Simulation summary

Within PBEsol on r²SCAN geometries, a substitutional In impurity at the Ti site (In$_{\mathrm{Ti}}$) in pentatitanium trisilicide (Ti$_{5}$Si$_{3}$) (space group P6$_{3}$/mcm, No. 193) (most favorable crystallographically distinct site, rich conditions limited only by the pure elements or spontaneous vacancies, no other intermetallics or compounds included) (remark: not checked against measurements) is found to have a heat of solution of bulk indium at the Ti-rich limit of 1.79 eV and a heat of solution of bulk indium at the Si-rich limit of 0.45 eV. Within HSE06 on r²SCAN geometries, an extra Sn atom in phosphosilicate glass with one P to eight Si (charge +1, Fermi level at mid-gap, mean over cells' lowest sites) (remark: not checked against measurements; the glass is a bond-switching model) is found to have a solution energy relative to a free Sn atom of -1.23 eV. Within optB86b-vdW on r²SCAN geometries, a substitutional Mn impurity at the Hf site (Mn$_{\mathrm{Hf}}$) in hafnium diboride (HfB$_{2}$) (space group P6/mmm, No. 191) (remark: not checked against measurements; may not be converged with the cell's size) is found to have a defect formation energy of dissolved Mn, chemical potentials fixed by bulk Mn and bulk Hf of 3.33 eV. Within PBE0-D3(BJ) on r²SCAN+rVV10 geometries, one H2O molecule in amorphous Nb$_{2}$O$_{5}$ network (lowest-energy site in one cell, centered 2.34 Å from the nearest atom of the pristine glass, shortest contact H–O 1.72 Å) (remark: not checked against measurements; a learned potential made the glass; for the intact gas, which may also react with the glass) is found to have an incorporation energy relative to the isolated gas species (negative if bound) of -1.25 eV. silver interstitial in amorphous HfO$_{2}$ (charge state q = +2, electron chemical potential at midgap, average over the cells' most stable sites) was studied in HSE06 on r²SCAN geometries (remark: not checked against measurements; a learned potential made the glass; charge or spin leaves the guest in some cells; the glass settled further in some cells), where its solution energy relative to a free Ag atom equals 0.86 eV. calcium interstitial in amorphous In$_{2}$O$_{3}$ (charge state q = +2, electron chemical potential at midgap, average over the cells' most stable sites) was studied in PBEsol on r²SCAN geometries (remark: not checked against measurements; a learned potential made the glass), where its insertion energy relative to bulk Ca equals -5.80 eV and its solution energy relative to a free Ca atom equals -7.90 eV. A substitutional Cu impurity at the N site (Cu$_{\mathrm{N}}$) in tantalum(III) nitride (TaN) (space group P$\bar{6}$2m, No. 189) (chemical potentials bounded by the elemental phases or spontaneous vacancy formation, competing compounds not considered) was studied in PBEsol on r²SCAN geometries (remark: not checked against measurements; may not be converged with the cell's size), where its heat of solution of bulk copper at the Ta-rich limit equals 4.64 eV and its heat of solution of bulk copper at the N-rich limit equals 7.32 eV. Oxygen trapped by the silicon vacancy in niobium disilicide (NbSi$_{2}$) (space group P6$_{2}$22, No. 180) (oxygen uptake from gaseous O$_{2}$ at a site bordered by 1 Si, counting the cost of creating the vacancy by moving one Si to its elemental phase) was studied in RPBE on rescaled r²SCAN geometries (remark: not checked against measurements), where its E$_{sol}$ (no ZPE) equals 0.80 eV and its ΔE$_{sol}$ (with r2SCAN ZPE correction) equals 0.83 eV. Within PBEsol on r²SCAN geometries, a substitutional W impurity at the Si site (W$_{\mathrm{Si}}$) in nickel disilicide (NiSi$_{2}$) (space group Fm$\bar{3}$m, No. 225) (remark: not checked against measurements) is found to have a defect formation energy of dissolved W, chemical potentials fixed by bulk W and bulk Si of 1.82 eV. Within DFT-r2SCAN, cobalt interstitial in amorphous Nb$_{2}$O$_{5}$ (charge state q = +1, electron chemical potential at midgap, average over the cells' most stable sites) (remark: not checked against measurements; a learned potential made the glass; an electronic state is unsure) is found to have an insertion energy relative to bulk Co of -0.58 eV and a solution energy relative to a free Co atom of -5.21 eV. Within RPBE on r²SCAN geometries, a substitutional La impurity at the Si site (La$_{\mathrm{Si}}$) in zirconium disilicide (ZrSi$_{2}$) (space group Cmcm, No. 63) (most favorable crystallographically distinct site, rich conditions limited only by the pure elements or spontaneous vacancies, no other intermetallics or compounds included) (remark: not checked against measurements) is found to have a heat of solution of bulk lanthanum at the Zr-rich limit of 2.54 eV and a heat of solution of bulk lanthanum at the Si-rich limit of 3.37 eV. Within RPBE on r²SCAN geometries, interstitial Be (Be$_{\mathrm{i}}$) in AlTi$_{2}$N (space group P6$_{3}$/mmc, No. 194) (remark: not checked against measurements) is found to have a heat of solution of Be from bulk beryllium of 1.09 eV. Within r²SCAN+rVV10 on rescaled r²SCAN geometries, interstitial B (B$_{\mathrm{i}}$) in Ta$_{4}$N$_{5}$ (space group I4/m, No. 87) (most favorable site, B 3-fold coordinated to N, μ_B referenced to B$_{2}$H$_{6}$ consumed and H$_{2}$ formed) (remark: not checked against measurements) is found to have an E$_{sol}$ (no ZPE) of 2.95 eV and a ΔE$_{sol}$ (with r2SCAN ZPE correction) of 2.65 eV. Within DFT-r2SCAN, a substitutional Os dopant (Os$_{\mathrm{Mo}}$) in molybdenum (Mo) (space group Im$\bar{3}$m, No. 229) (remark: not checked against measurements) is found to have a heat of solution of Os from bulk osmium of 0.51 eV. A substitutional Si impurity at the C site (Si$_{\mathrm{C}}$) in molybdenum hemicarbide (Mo$_{2}$C) (space group Pbcn, No. 60) was studied in RPBE on r²SCAN geometries (remark: not checked against measurements), where its heat of solution of silicon (references: bulk Si, diamond-phase carbon) equals 3.10 eV. Within DD-PBE0 on r²SCAN geometries, tungsten interstitial in amorphous GeSe (charge state q = +6, electron chemical potential at midgap, average over the cells' most stable sites) (remark: not checked against measurements; a learned potential made the glass; an electronic state is unsure) is found to have a solution energy relative to a free W atom of -3.99 eV. Ag on Hf's site in HfC (space group Fm-3m) was studied in optB86b-vdW on r²SCAN geometries (remark: not checked against measurements), where its defect formation energy of dissolved Ag, chemical potentials fixed by bulk Ag and bulk Hf equals 7.47 eV. Within optB86b-vdW on r²SCAN geometries, Fe on Zr's site in ZrN (space group Fm-3m) (remark: not checked against measurements) is found to have a defect formation energy of dissolved Fe, chemical potentials fixed by bulk Fe and bulk Zr of 3.94 eV. an extra Ti atom in porous OSG (SiCOH) with CH3:Si = 2:3 (charge state q = +1, electron chemical potential at midgap, average over the cells' most stable sites) was studied in DD-PBE0 on r²SCAN geometries (remark: not checked against measurements; the glass is a bond-switching model), where its solution energy relative to a free Ti atom equals -3.12 eV. Within rev-vdW-DF2 on r²SCAN+rVV10 geometries, one Ar atom in amorphous Ta$_{3}$N$_{5}$ network (lowest-energy site in one cell, centered 2.61 Å from the nearest atom of the pristine glass, shortest contact Ar–N 2.70 Å) (remark: not checked against measurements; a learned potential made the glass; bonds of the glass change) is found to have an incorporation energy relative to the isolated gas species (negative if bound) of 1.11 eV. A substitutional Pd impurity at the Al site (Pd$_{\mathrm{Al}}$) in AlOs (space group Pm$\bar{3}$m, No. 221) (chemical potentials bounded by the elemental phases or spontaneous vacancy formation, competing compounds not considered) was studied in optB86b-vdW on r²SCAN geometries (remark: not checked against measurements), where its heat of solution of bulk palladium at the Os-rich limit equals 1.28 eV and its heat of solution of bulk palladium at the Al-rich limit equals 2.02 eV. Within DFT-r2SCAN, gallium interstitial in amorphous LaAlO$_{3}$ (q = 0, average of the lowest-energy sites of the cells) (remark: not checked against measurements; a learned potential made the glass; charge or spin leaves the guest in some cells) is found to have an insertion energy relative to bulk Ga of 2.13 eV and a solution energy relative to a free Ga atom of -0.70 eV. Within DFT-r2SCAN, chlorine trapped by the titanium vacancy in titanium(IV) carbide (TiC) (space group Fm$\bar{3}$m, No. 225) (Cl in a Ti vacancy surrounded by 5 Ti and 6 C, C host atoms displaced from ideal sites, vacancy creation included, Cl supplied from Cl$_{2}$ gas, removed Ti to pure Ti) (remark: not checked against measurements) is found to have an E$_{sol}$ (no ZPE) of 5.96 eV and a zero-point-corrected energy of solution ΔE$_{sol}$ of 6.02 eV. Within optB86b-vdW on r²SCAN geometries, a substitutional Re impurity at the Ti site (Re$_{\mathrm{Ti}}$) in titanium carbosilicide (Ti$_{3}$SiC$_{2}$) (space group P6$_{3}$/mmc, No. 194) (energetically preferred site among the inequivalent ones) (remark: not checked against measurements) is found to have a defect formation energy of dissolved Re, chemical potentials fixed by bulk Re and bulk Ti of 1.57 eV.